Relaxed structures from a DFT study of the reaction O-AlH2(NEtMe2)* + H2O → O-AlH(OH)(NEtMe2)* + H2 (co-reactant's ligand exchange; following O-H* + AlH3(NEtMe2) → O-AlH2(NEtMe2)* + H2; the grafted Al is bonded to one O and one OH of the surface) on hydroxylated α-Al2O3(0001), with 15.3 bridging OH per nm²

They can include metastable forms and reference structures, such as a clean host or a free molecule. Learned potentials proposed many of the starting structures, and made any amorphous part.

A slab (Al50C4H33NO85), relaxed in r2SCAN+rVV10 with the first 35 atoms held:
173
Lattice="12.5758 0 0 -6.2879 10.891 0 0 0 25" pbc="T T F"
Al 0.001 0 6
Al 8.085 1.556 6
Al 3.594 3.112 6
Al -0.897 4.668 6
Al 7.187 6.224 6
Al 2.696 7.78 6
Al -1.796 9.335 6
O 11.002 0.59 6.137
O 1.299 1.069 6.137
O 3.871 1.453 6.137
O 6.511 2.146 6.137
O 9.383 2.625 6.137
O -0.621 3.009 6.137
O 2.019 3.702 6.137
O 4.892 4.181 6.137
O 7.464 4.565 6.137
O -2.472 5.258 6.137
O 0.401 5.737 6.137
O 2.972 6.121 6.137
O 5.612 6.814 6.137
O -4.091 7.293 6.137
O -1.519 7.677 6.137
O 1.121 8.369 6.137
O 3.994 8.848 6.137
O 6.565 9.233 6.137
O -3.37 9.925 6.137
O -0.498 10.404 6.137
O 2.074 10.789 6.137
Al 5.391 1.038 7.002
Al 0.899 2.594 7.002
Al 8.984 4.149 7.002
Al 4.492 5.705 7.002
Al 0.001 7.261 7.002
Al -4.491 8.817 7.002
Al 3.594 10.373 7.002
Al 2.695 0.519 7.281
Al 10.78 2.074 7.28
Al 6.289 3.631 7.28
Al 1.798 5.189 7.283
Al -2.695 6.742 7.279
Al 5.389 8.298 7.283
Al 0.901 9.853 7.281
O 4.276 0.066 8.281
O 6.789 0.559 8.277
O 9.598 0.931 8.276
O -0.213 1.621 8.277
O 2.299 2.118 8.283
O 5.106 2.489 8.282
O 7.867 3.176 8.28
O 10.379 3.671 8.271
O 0.619 4.046 8.282
O 3.377 4.731 8.282
O 5.889 5.223 8.276
O 8.697 5.6 8.276
O -1.116 6.289 8.278
O 1.399 6.785 8.283
O 4.205 7.153 8.282
O 6.972 7.847 8.276
O -3.09 8.339 8.276
O -0.282 8.712 8.281
O 2.474 9.397 8.285
O 4.992 9.893 8.276
O -4.773 10.271 8.279
Al 8.09 1.551 9.149
Al 3.596 3.114 9.148
Al -0.903 4.664 9.144
Al 7.185 6.224 9.145
Al -1.794 9.333 9.146
Al -0.001 0 9.151
Al 2.698 7.779 9.177
Al 5.393 1.035 9.608
Al 0.897 2.6 9.614
Al 8.977 4.149 9.608
Al 4.488 5.711 9.612
Al -0.002 7.26 9.609
Al -4.495 8.818 9.608
Al 3.592 10.363 9.615
O -0.638 3.228 10.439
O 5.807 6.707 10.448
O 8.36 0.12 10.461
O 11.188 0.478 10.461
O 1.119 0.974 10.472
O 3.868 1.67 10.466
O 6.695 2.032 10.466
O 9.193 2.519 10.461
O 2.215 3.592 10.491
O 4.703 4.076 10.477
O 7.461 4.789 10.462
O -2.292 5.143 10.46
O 0.207 5.636 10.464
O 2.959 6.322 10.469
O 8.305 7.188 10.458
O -1.519 7.9 10.464
O 1.295 8.233 10.499
O 3.797 8.735 10.464
O 6.569 9.465 10.46
O -3.184 9.811 10.465
O -0.679 10.299 10.465
Al 2.694 0.507 11.38
Al 10.777 2.07 11.379
Al 6.301 3.629 11.381
Al 1.77 5.205 11.39
Al -2.693 6.735 11.382
Al 5.389 8.314 11.385
Al 0.913 9.846 11.381
Al 12.558 0.028 11.727
Al 8.063 1.579 11.721
Al 3.581 3.099 11.714
Al -0.922 4.674 11.71
Al 7.165 6.258 11.709
Al -1.814 9.346 11.71
Al 2.656 7.742 11.789
O 0.622 4.184 12.506
O 4.26 7.384 12.518
O 6.949 0.441 12.621
H 4.846 0.587 12.624
O 9.603 1.105 12.563
O -0.423 1.553 12.618
H 0.309 2.192 12.628
O 5.131 2.645 12.557
O 7.657 3.105 12.622
O -2.049 3.555 12.602
H 4.122 5.146 12.559
O 6.009 5.131 12.58
O 8.698 5.767 12.564
O -1.319 6.2 12.611
H -0.555 6.799 12.628
O 6.777 7.775 12.616
O -2.937 8.219 12.607
H 7.533 8.384 12.648
O -0.277 8.895 12.595
O 2.274 9.32 12.617
O 5.135 9.806 12.593
H 3.061 9.893 12.625
O -4.759 10.446 12.567
O -2.204 10.874 12.623
O 2.488 1.996 12.67
H 8.408 3.722 12.653
O 3.283 4.647 12.685
O 1.704 6.557 12.771
H 7.396 0.153 13.422
H 2.985 1.607 13.397
H -1.662 3.281 13.437
H 4.467 7.132 13.426
H -2.541 7.936 13.434
H -0.193 9.327 13.446
H 5.44 9.467 13.437
H 9.786 1.357 13.468
H 5.324 2.858 13.469
H 0.762 4.259 13.472
H 6.314 4.898 13.46
H 8.853 6.033 13.47
H -4.618 10.71 13.476
Al 2.469 5.737 14.175
H 0 7.493 14.444
H 2.024 3.481 14.603
H 3.934 6.166 14.724
H 2.023 8.682 14.718
O 1.676 4.324 14.906
H -0.321 6.01 15.348
C 0.113 7.007 15.408
N 1.549 6.895 15.716
C 2.137 8.245 15.712
H 3.201 8.184 15.934
H -0.401 7.585 16.188
H 1.644 8.877 16.463
H 3.523 5.204 16.905
H 1.074 5.364 17.033
C 1.658 6.282 17.069
C 3.063 5.961 17.536
H 3.713 6.835 17.553
H 1.173 6.972 17.776
H 3.006 5.572 18.555

A slab (Al50C4H33NO85), relaxed in r2SCAN+rVV10 with the first 35 atoms held:
173
Lattice="12.5758 0 0 -6.2879 10.891 0 0 0 25" pbc="T T F"
Al 0.001 0 6
Al 8.085 1.556 6
Al 3.594 3.112 6
Al -0.897 4.668 6
Al 7.187 6.224 6
Al 2.696 7.78 6
Al -1.796 9.335 6
O 11.002 0.59 6.137
O 1.299 1.069 6.137
O 3.871 1.453 6.137
O 6.511 2.146 6.137
O 9.383 2.625 6.137
O -0.621 3.009 6.137
O 2.019 3.702 6.137
O 4.892 4.181 6.137
O 7.464 4.565 6.137
O -2.472 5.258 6.137
O 0.401 5.737 6.137
O 2.972 6.121 6.137
O 5.612 6.814 6.137
O -4.091 7.293 6.137
O -1.519 7.677 6.137
O 1.121 8.369 6.137
O 3.994 8.848 6.137
O 6.565 9.233 6.137
O -3.37 9.925 6.137
O -0.498 10.404 6.137
O 2.074 10.788 6.137
Al 5.39 1.038 7.002
Al 0.899 2.594 7.002
Al 8.984 4.149 7.002
Al 4.492 5.705 7.002
Al 0.001 7.261 7.002
Al -4.49 8.817 7.002
Al 3.594 10.373 7.002
Al 2.695 0.519 7.28
Al 10.78 2.073 7.28
Al 6.289 3.631 7.279
Al 1.798 5.189 7.283
Al -2.694 6.742 7.279
Al 5.389 8.298 7.282
Al 0.901 9.853 7.281
O 4.276 0.066 8.282
O 6.789 0.559 8.277
O 9.599 0.932 8.276
O -0.213 1.621 8.277
O 2.299 2.118 8.283
O 5.106 2.489 8.282
O 7.867 3.176 8.28
O 10.379 3.671 8.272
O 0.619 4.046 8.282
O 3.377 4.732 8.281
O 5.889 5.223 8.276
O 8.697 5.6 8.277
O -1.116 6.289 8.278
O 1.399 6.785 8.282
O 4.205 7.153 8.282
O 6.972 7.847 8.276
O -3.09 8.34 8.276
O -0.282 8.712 8.28
O 2.475 9.398 8.286
O 4.992 9.893 8.277
O -4.773 10.271 8.279
Al 8.09 1.552 9.149
Al 3.596 3.114 9.148
Al -0.902 4.664 9.146
Al 7.185 6.224 9.146
Al -1.793 9.333 9.146
Al 0 0 9.151
Al 2.697 7.778 9.176
Al 5.393 1.035 9.609
Al 0.897 2.6 9.615
Al 8.978 4.15 9.608
Al 4.489 5.712 9.612
Al -0.002 7.26 9.608
Al -4.494 8.818 9.608
Al 3.592 10.363 9.616
O -0.637 3.228 10.44
O 5.808 6.707 10.45
O 8.36 0.122 10.461
O 11.188 0.479 10.462
O 1.119 0.974 10.471
O 3.869 1.67 10.466
O 6.695 2.032 10.466
O 9.193 2.521 10.463
O 2.216 3.592 10.489
O 4.702 4.077 10.478
O 7.462 4.789 10.463
O -2.291 5.143 10.462
O 0.208 5.636 10.463
O 2.96 6.323 10.468
O 8.306 7.188 10.458
O -1.52 7.9 10.461
O 1.296 8.234 10.496
O 3.799 8.733 10.465
O 6.57 9.465 10.459
O -3.184 9.812 10.465
O -0.679 10.297 10.466
Al 2.695 0.507 11.38
Al 10.777 2.072 11.38
Al 6.3 3.629 11.38
Al 1.771 5.206 11.39
Al -2.692 6.736 11.381
Al 5.393 8.315 11.386
Al 0.912 9.845 11.383
Al -0.017 0.03 11.727
Al 8.062 1.578 11.721
Al 3.577 3.099 11.715
Al -0.919 4.676 11.714
Al 7.168 6.257 11.71
Al -1.814 9.345 11.71
Al 2.659 7.746 11.784
O 0.625 4.186 12.506
O 4.262 7.389 12.525
O 6.945 0.44 12.619
H 4.849 0.583 12.626
O 9.601 1.108 12.568
O -0.422 1.554 12.62
H 0.312 2.191 12.629
O 5.128 2.649 12.558
O 7.656 3.105 12.623
O -2.045 3.556 12.607
H 4.117 5.139 12.561
O 6.009 5.133 12.584
O 8.701 5.766 12.564
O -1.314 6.207 12.61
H -0.553 6.812 12.62
O 6.778 7.774 12.617
O -2.94 8.22 12.605
O -0.28 8.884 12.593
O 2.279 9.324 12.605
O 5.136 9.807 12.589
H 3.063 9.901 12.621
O -4.759 10.446 12.568
O -2.204 10.872 12.624
O 2.485 1.994 12.666
H 8.407 3.721 12.654
O 3.274 4.65 12.684
H 7.532 8.385 12.652
O 1.698 6.567 12.762
H 7.382 0.152 13.426
H 2.979 1.61 13.398
H -1.648 3.278 13.436
H 4.508 7.07 13.399
H -2.548 7.936 13.434
H 5.429 9.476 13.44
H 9.775 1.38 13.469
H 5.322 2.86 13.47
H 0.775 4.252 13.473
H 6.324 4.89 13.458
H 8.855 6.032 13.47
H -0.21 9.282 13.462
H -4.619 10.712 13.476
Al 2.456 5.769 14.174
H 1.426 8.674 14.534
H 2.06 3.525 14.672
H -0.305 7.078 14.669
H 3.928 6.114 14.759
O 1.655 4.362 14.913
H 3.846 8.395 15.079
C 1.735 8.424 15.548
H 3.192 9.974 15.501
C 0.069 6.723 15.627
H -0.126 5.657 15.707
N 1.525 6.959 15.695
C 3.157 8.91 15.745
H 1.069 8.93 16.265
H -0.438 7.256 16.442
H 3.506 8.79 16.772
C 2.017 6.492 17.002
H 3.103 6.555 17.029
H 1.725 5.452 17.129
H 1.592 7.102 17.809

A slab (Al50C4H33NO85), relaxed in r2SCAN+rVV10 with the first 35 atoms held:
173
Lattice="12.5758 0 0 -6.2879 10.891 0 0 0 25" pbc="T T F"
Al 0.001 0 6
Al 8.085 1.556 6
Al 3.594 3.112 6
Al -0.897 4.668 6
Al 7.187 6.224 6
Al 2.696 7.78 6
Al -1.796 9.335 6
O 11.002 0.59 6.137
O 1.299 1.069 6.137
O 3.871 1.453 6.137
O 6.511 2.146 6.137
O 9.383 2.625 6.137
O -0.621 3.009 6.137
O 2.019 3.702 6.137
O 4.892 4.181 6.137
O 7.464 4.565 6.137
O -2.472 5.258 6.137
O 0.401 5.737 6.137
O 2.972 6.121 6.137
O 5.612 6.814 6.137
O -4.091 7.293 6.137
O -1.519 7.677 6.137
O 1.121 8.369 6.137
O 3.994 8.848 6.137
O 6.565 9.233 6.137
O -3.37 9.925 6.137
O -0.498 10.404 6.137
O 2.074 10.788 6.137
Al 5.39 1.038 7.002
Al 0.899 2.594 7.002
Al 8.984 4.149 7.002
Al 4.492 5.705 7.002
Al 0.001 7.261 7.002
Al -4.49 8.817 7.002
Al 3.594 10.373 7.002
Al 2.694 0.517 7.281
Al 10.779 2.072 7.282
Al 6.291 3.63 7.28
Al 1.797 5.191 7.278
Al -2.695 6.744 7.28
Al 5.39 8.298 7.283
Al 0.9 9.854 7.283
O 4.271 0.07 8.285
O 6.786 0.56 8.279
O 9.599 0.932 8.279
O -0.215 1.62 8.286
O 2.295 2.114 8.279
O 5.104 2.487 8.281
O 7.871 3.174 8.283
O 10.386 3.665 8.282
O 0.611 4.042 8.276
O 3.38 4.732 8.269
O 5.896 5.224 8.276
O 8.704 5.597 8.28
O -1.119 6.291 8.276
O 1.398 6.787 8.278
O 4.213 7.156 8.274
O 6.974 7.844 8.28
O -3.093 8.341 8.278
O -0.287 8.716 8.279
O 2.477 9.4 8.284
O 4.992 9.892 8.279
O -4.777 10.269 8.282
Al 3.593 3.117 9.132
Al -0.901 4.669 9.144
Al 8.088 1.548 9.154
Al 7.195 6.221 9.151
Al 2.704 7.785 9.175
Al -1.801 9.338 9.155
Al 6.286 10.885 9.156
Al 5.382 1.04 9.617
Al 0.899 2.583 9.604
Al 8.985 4.143 9.616
Al 4.506 5.711 9.595
Al -0.007 7.278 9.601
Al -4.495 8.815 9.618
Al 3.589 10.358 9.622
O 2.197 3.618 10.444
O 0.203 5.627 10.437
O 2.979 6.345 10.421
O 8.358 0.121 10.464
O 11.184 0.471 10.472
O 1.103 0.961 10.48
O 3.845 1.679 10.474
O 6.692 2.034 10.472
O 9.204 2.518 10.475
O -0.596 3.22 10.494
O 4.708 4.073 10.455
O 7.469 4.784 10.467
O -2.277 5.129 10.472
O 5.809 6.694 10.458
O 8.312 7.182 10.465
O -1.522 7.906 10.458
O 1.295 8.244 10.481
O 3.796 8.733 10.474
O 6.557 9.443 10.471
O -3.195 9.817 10.476
O -0.688 10.305 10.467
Al 1.796 5.257 11.277
Al 2.675 0.517 11.42
Al 10.786 2.061 11.399
Al 6.295 3.627 11.394
Al -2.674 6.737 11.383
Al 5.365 8.268 11.407
Al 0.905 9.849 11.388
Al 8.064 1.575 11.73
Al 3.582 3.121 11.68
Al -0.88 4.669 11.72
Al 7.181 6.242 11.718
Al -1.82 9.371 11.726
Al 6.242 10.854 11.725
Al 2.616 7.738 11.808
H 3.992 5.295 12.546
O 4.215 7.3 12.535
O 4.041 0.004 12.627
O 6.942 0.443 12.616
O 9.606 1.108 12.571
O 2.348 2.102 12.581
O 5.096 2.655 12.561
O 7.658 3.098 12.631
H 1.064 3.397 12.647
O -1.977 3.544 12.632
O 3.229 4.682 12.567
O 6.03 5.117 12.589
O 8.726 5.761 12.574
O -1.268 6.21 12.583
H -0.486 6.795 12.578
O 6.77 7.751 12.627
O -2.931 8.217 12.61
O -0.28 8.892 12.569
O 2.26 9.312 12.631
O 5.111 9.744 12.603
H 3.05 9.88 12.646
O -4.778 10.449 12.586
H 4.776 0.637 12.679
O -0.451 1.462 12.674
H 8.397 3.727 12.665
O 0.717 4.307 12.664
O 1.597 6.542 12.659
H 7.514 8.375 12.654
H 0.406 1.896 12.751
H 7.348 0.15 13.436
H -2.543 7.956 13.448
H 9.778 1.329 13.485
H 2.444 2.26 13.545
H 5.226 2.885 13.481
H -1.58 3.243 13.453
H 6.342 4.866 13.461
H 8.849 6.06 13.475
H 4.305 7.215 13.489
H -0.103 9.171 13.468
H 5.431 9.45 13.458
H -4.591 10.694 13.492
Al 2.005 5.305 13.992
H -1.222 5.117 14.587
H -0.582 7.282 14.556
O 2.118 3.635 14.781
H 3.186 6.101 14.831
H 1.699 8.269 14.762
H -0.233 3.868 15.406
H 2.805 3.644 15.45
C -0.624 4.884 15.466
N 0.518 5.819 15.528
C -0.035 7.198 15.493
C 0.999 8.301 15.595
H 0.481 9.267 15.578
H -0.763 7.285 16.315
H -1.245 4.988 16.366
H 1.556 8.263 16.531
C 1.192 5.605 16.825
H 2.138 6.141 16.846
H 1.388 4.542 16.941
H 0.543 5.946 17.641
